Calculated properties

HSE06 on r2SCAN geometries predicts that an O atom (bonded to 1 In and 3 Zn at 1.94 to 2.13 Å) in indium zinc oxide (amorphous, 1 In per 3 Zn) (defect-free, quenched sample 1) (remark: such values missed their lab check; a learned potential made the glass) has a C_Q (e²qQ/h) of ¹⁷O of -1.37 MHz.

HSE06 on r2SCAN geometries gives an O atom (bonded to 1 In, 1 Ga and 2 Zn at 1.84 to 2.21 Å) in amorphous In-Ga-Zn oxide (In:Ga:Zn = 4:2:3) (defect-free, quenched sample 1) (remark: such values missed their lab check; a learned potential made the glass) a C_Q (e²qQ/h) of ¹⁷O of -2.06 MHz.

DFT (r2SCAN) predicts that an O atom (bonded to 1 In, 1 Ga and 1 Zn; 3.56 Å from the defect) at an O vacancy holding one H (charge -1; as H on metal; the missing O was bonded to 2 In, 1 Ga and 1 Zn; nearest metals In at 1.3 Å, In at 2.1 Å, Ga at 2.3 Å, Zn at 2.7 Å and Ga at 3.4 Å) in amorphous InGaZnO4 cooled from the melt at 3 K/ps (remark: such values missed their lab check; a learned potential made the glass; metals trap two of the electrons, and in HSE06 such forms are almost never as stable as charge +1) has a C_Q (e²qQ/h) of ¹⁷O of 5.12 MHz and a quadrupolar asymmetry parameter ηQ of 0.43.

DFT (r2SCAN) predicts that an O atom (bonded to 1 Ga and 2 Zn; 3.85 Å from the defect) at interstitial H (charge +1; as a hydroxyl; nearest metals Zn at 2.3 Å, Zn at 2.5 Å, In at 2.7 Å, Ga at 2.9 Å and Ga at 3.0 Å) in amorphous In-Ga-Zn-O (In:Ga:Zn = 2:2:1) (remark: such values missed their lab check; a learned potential made the glass; includes a lasting rearrangement of the glass) has a C_Q (e²qQ/h) of ¹⁷O of 2.69 MHz and a quadrupolar asymmetry parameter ηQ of 0.73.

HSE06 on r2SCAN geometries gives an O atom (bonded to 4 In; 3.51 Å from the defect) at interstitial H (charge -1; as H on metal; nearest metals In at 1.9 Å, In at 2.2 Å, In at 2.5 Å, In at 3.4 Å and In at 3.6 Å) in amorphous In-Ga-Zn-O (In:Ga:Zn = 10:1:1) (remark: such values missed their lab check; a learned potential made the glass; usually not the lowest form at this charge; includes a lasting rearrangement of the glass) a C_Q (e²qQ/h) of ¹⁷O of 3.26 MHz.

HSE06 on r2SCAN geometries gives an O atom (bonded to 1 Ga and 2 Zn; 2.77 Å from the defect) at interstitial H (charge -1; as H on metal; nearest metals Zn at 1.7 Å, Zn at 1.7 Å, Zn at 2.7 Å, In at 2.9 Å and Zn at 3.0 Å) in amorphous In-Ga-Zn-O (In:Ga:Zn = 1:1:2) (remark: such values missed their lab check; a learned potential made the glass; usually not the lowest form at this charge) a C_Q (e²qQ/h) of ¹⁷O of 4.63 MHz.

HSE06 on r2SCAN geometries predicts that an O atom (bonded to 1 In and 2 Ga; 3.43 Å from the defect) at an O vacancy (charge +2; the missing O was bonded to 1 In and 2 Ga; nearest metals Ga at 2.0 Å, In at 2.4 Å, Ga at 2.5 Å, Ga at 3.4 Å and Ga at 3.7 Å) in amorphous In-Ga oxide (In:Ga = 1:5) (remark: such values missed their lab check; a learned potential made the glass; the structure isn't a minimum in HSE06; includes a lasting rearrangement of the glass) has a C_Q (e²qQ/h) of ¹⁷O of 4.51 MHz.

HSE06 on r2SCAN geometries predicts that an O atom (neighbours Zn at 1.86 Å (which has 4 O), Zn at 1.90 Å (4 O), Zn at 1.93 Å (4 O); 2.78 Å from the defect) at an O vacancy holding one H (charge -1; as H on metal; the missing O was bonded to 4 Zn; nearest metals Zn at 1.8 Å, Zn at 1.8 Å, Zn at 2.2 Å, Zn at 2.7 Å and Zn at 3.3 Å) in gallium zinc oxide (amorphous, 1 Ga per 5 Zn) (remark: such values missed their lab check; a learned potential made the glass; metals trap two of the electrons, and in HSE06 such forms are almost never as stable as charge +1) has a C_Q (e²qQ/h) of ¹⁷O of 4.22 MHz and a quadrupolar asymmetry parameter ηQ of 0.43.

DFT (r2SCAN) gives an O atom (bonded to 3 In and 1 Ga; 3.15 Å from the defect) at interstitial H (charge -1; as a hydroxyl; nearest metals Ga at 2.3 Å, In at 2.7 Å, In at 2.7 Å, Zn at 3.1 Å and In at 3.2 Å) in amorphous In-Ga-Zn-O (In:Ga:Zn = 3:1:2) (remark: such values missed their lab check; a learned potential made the glass; metals trap two of the electrons, and in HSE06 such forms are almost never as stable as charge +1; includes a lasting rearrangement of the glass) a C_Q (e²qQ/h) of ¹⁷O of 3.67 MHz and a quadrupolar asymmetry parameter ηQ of 0.38.

HSE06 on r2SCAN geometries predicts that an O atom (bonded to 1 In, 2 Ga and 1 Zn; to 1 In and 2 Ga without the defect; 2.48 Å from the defect) at interstitial H (charge -1; as H on metal; nearest metals Ga at 1.6 Å, Ga at 2.1 Å, Zn at 2.9 Å, Ga at 3.2 Å and Ga at 3.2 Å) in amorphous In-Ga-Zn-O (In:Ga:Zn = 2:1:2) (remark: such values missed their lab check; a learned potential made the glass; usually not the lowest form at this charge) has a C_Q (e²qQ/h) of ¹⁷O of 4.92 MHz.

DFT (r2SCAN) predicts that an O atom (bonded to 3 Ga at 1.83 to 1.90 Å) in gallium zinc oxide (amorphous, 2 Ga per 1 Zn) (defect-free, quenched sample 1) (remark: such values missed their lab check; a learned potential made the glass) has a C_Q (e²qQ/h) of ¹⁷O of 6.11 MHz and a quadrupolar asymmetry parameter ηQ of 0.14.

HSE06 on r2SCAN geometries gives an O atom (bonded to 2 Ga and 1 Zn; 3.85 Å from the defect) at an O vacancy (charge 0; the missing O was bonded to 1 Ga and 2 Zn; nearest metals Zn at 1.4 Å, Ga at 1.5 Å, Zn at 2.2 Å, Ga at 3.2 Å and Ga at 3.5 Å) in amorphous Ga-Zn oxide (Ga:Zn = 1:2) (remark: such values missed their lab check; a learned potential made the glass) a C_Q (e²qQ/h) of ¹⁷O of 5.75 MHz.

DFT (r2SCAN) gives an O atom (bonded to 1 In, 1 Ga and 2 Zn; 3.34 Å from the defect) at interstitial H (charge +1; as a hydroxyl; nearest metals Ga at 2.4 Å, Zn at 2.6 Å, In at 2.6 Å, Ga at 3.1 Å and Ga at 3.5 Å) in amorphous In-Ga-Zn-O (In:Ga:Zn = 1:1:4) (remark: such values missed their lab check; a learned potential made the glass; the sign means little, as η is near 1) a C_Q (e²qQ/h) of ¹⁷O of -1.75 MHz and a quadrupolar asymmetry parameter ηQ of 0.96.

r2SCAN with semicore states gives an O atom (bonded to 2 In and 1 Zn at 1.95 to 2.16 Å) in amorphous In-Zn oxide (In:Zn = 2:1) (defect-free, quenched sample 1) (remark: such values missed their lab check; a learned potential made the glass) a C_Q (e²qQ/h) of ¹⁷O of 4.96 MHz.

DFT (r2SCAN) predicts that an O atom (bonded to 1 Ga and 3 Zn; 2.81 Å from the defect) at an O vacancy (charge 0; the missing O was bonded to 1 Ga and 2 Zn; nearest metals Ga at 1.5 Å, Zn at 1.6 Å, Zn at 2.6 Å, Ga at 2.9 Å and Zn at 3.7 Å) in amorphous In-Ga-Zn-O (In:Ga:Zn = 1:3:6) (remark: such values missed their lab check; a learned potential made the glass; includes a lasting rearrangement of the glass; the sign means little, as η is near 1) has a C_Q (e²qQ/h) of ¹⁷O of 1.99 MHz and a quadrupolar asymmetry parameter ηQ of 0.92.

r2SCAN with semicore states predicts that an O atom (bonded to 4 In at 2.12 to 2.29 Å) in amorphous In-Ga-Zn-O (In:Ga:Zn = 5:1:3) (defect-free, quenched sample 4) (remark: such values missed their lab check; a learned potential made the glass) has a C_Q (e²qQ/h) of ¹⁷O of 4.07 MHz.

DFT (r2SCAN) gives an O atom (bonded to 3 Ga; 2.71 Å from the defect) at interstitial H (charge -1; as H on metal; nearest metals Ga at 1.5 Å, Ga at 2.3 Å, Ga at 3.0 Å, Ga at 3.4 Å and Ga at 3.5 Å) in non-crystalline Ga2O3 (remark: such values missed their lab check; a learned potential made the glass; usually not the lowest form at this charge; includes a lasting rearrangement of the glass; the sign means little, as η is near 1) a C_Q (e²qQ/h) of ¹⁷O of -4.63 MHz and a quadrupolar asymmetry parameter ηQ of 0.96.

HSE06 on r2SCAN geometries predicts that an O atom (bonded to 3 In at 2.04 to 2.24 Å) in non-crystalline In2O3 (defect-free, quenched sample 2) (remark: such values missed their lab check; a learned potential made the glass) has a C_Q (e²qQ/h) of ¹⁷O of -4.28 MHz.

r2SCAN with semicore states gives an O atom (bonded to 3 In and 1 Ga at 1.94 to 2.46 Å) in amorphous In-Ga-Zn-O (In:Ga:Zn = 1:2:1) (defect-free, quenched sample 4) (remark: such values missed their lab check; a learned potential made the glass) a C_Q (e²qQ/h) of ¹⁷O of 2.64 MHz.

LAK on r2SCAN geometries predicts that an O atom (bonded to 1 In, 1 Ga and 2 Zn; 3.26 Å from the defect) at an O vacancy (charge +2; the missing O was bonded to 3 In and 1 Zn; nearest metals In at 2.4 Å, Zn at 2.5 Å, In at 2.6 Å, In at 2.6 Å and In at 3.4 Å) in amorphous In-Ga-Zn-O (In:Ga:Zn = 2:1:1) (remark: such values missed their lab check; a learned potential made the glass) has a C_Q (e²qQ/h) of ¹⁷O of 2.16 MHz.

DFT (r2SCAN) gives an O atom (bonded to 1 Ga and 2 Zn; to 1 In, 1 Ga and 2 Zn without the defect; 2.92 Å from the defect) at an O vacancy (charge +2; the missing O was bonded to 1 In, 1 Ga and 1 Zn; nearest metals Zn at 2.4 Å, Ga at 2.7 Å, In at 2.8 Å, Zn at 3.2 Å and Zn at 3.3 Å) in amorphous In-Ga-Zn oxide (In:Ga:Zn = 5:1:6) (remark: such values missed their lab check; a learned potential made the glass) a C_Q (e²qQ/h) of ¹⁷O of 4.05 MHz and a quadrupolar asymmetry parameter ηQ of 0.72.

LAK on r2SCAN geometries predicts that an O atom (bonded to 3 Ga; 3.09 Å from the defect) at interstitial H (charge +1; as a hydroxyl; nearest metals Ga at 2.3 Å, Zn at 2.4 Å, Ga at 3.3 Å, Zn at 3.3 Å and Zn at 3.4 Å) in amorphous In-Ga-Zn-O (In:Ga:Zn = 1:3:2) (remark: such values missed their lab check; a learned potential made the glass) has a C_Q (e²qQ/h) of ¹⁷O of 5.33 MHz.

DFT (r2SCAN) gives an O atom (bonded to 2 In and 1 Ga; 3.70 Å from the defect) at interstitial H (charge +1; as a hydroxyl; nearest metals In at 2.6 Å, In at 2.7 Å, In at 2.8 Å, Ga at 2.9 Å and In at 3.5 Å) in amorphous In-Ga oxide (In:Ga = 3:1) (remark: such values missed their lab check; a learned potential made the glass) a C_Q (e²qQ/h) of ¹⁷O of 6.18 MHz and a quadrupolar asymmetry parameter ηQ of 0.35.

HSE06 on r2SCAN geometries predicts that an O atom (bonded to 4 In; 2.71 Å from the defect) at an O vacancy holding two H (charge 0; as two H on metals; the missing O was bonded to 3 In and 1 Zn; nearest metals In at 2.1 Å, In at 2.1 Å, In at 2.1 Å, In at 3.3 Å and In at 3.8 Å) in amorphous In-Ga-Zn oxide (In:Ga:Zn = 4:1:1) (remark: such values missed their lab check; a learned potential made the glass; includes a lasting rearrangement of the glass; the sign means little, as η is near 1) has a C_Q (e²qQ/h) of ¹⁷O of 2.64 MHz.

HSE06 on r2SCAN geometries predicts that an O atom (bonded to 3 In; 2.68 Å from the defect) at an O vacancy holding one H (charge +1; as H on metal; the missing O was bonded to 3 In and 1 Ga; nearest metals In at 2.1 Å, Ga at 2.1 Å, In at 2.4 Å, In at 2.6 Å and In at 3.3 Å) in amorphous In-Ga oxide (In:Ga = 2:1) (remark: such values missed their lab check; a learned potential made the glass) has a C_Q (e²qQ/h) of ¹⁷O of 4.88 MHz.

LAK on r2SCAN geometries gives an O atom (bonded to 1 Ga and 3 Zn; 2.77 Å from the defect) at interstitial H (charge -1; as H on metal; nearest metals Ga at 1.6 Å, Ga at 2.2 Å, Ga at 3.0 Å, Zn at 3.1 Å and Zn at 3.3 Å) in amorphous Ga-Zn oxide (Ga:Zn = 1:1) (remark: such values missed their lab check; a learned potential made the glass; usually not the lowest form at this charge) a C_Q (e²qQ/h) of ¹⁷O of -0.97 MHz.

DFT (r2SCAN) predicts that an O atom (bonded to 3 In and 1 Ga; 2.98 Å from the defect) at an O vacancy (charge 0; the missing O was bonded to 3 In; nearest metals In at 1.7 Å, In at 1.8 Å, In at 2.2 Å, In at 3.2 Å and Ga at 3.6 Å) in amorphous In-Ga-Zn-O (In:Ga:Zn = 3:1:1) (remark: such values missed their lab check; a learned potential made the glass) has a C_Q (e²qQ/h) of ¹⁷O of -2.62 MHz and a quadrupolar asymmetry parameter ηQ of 0.12.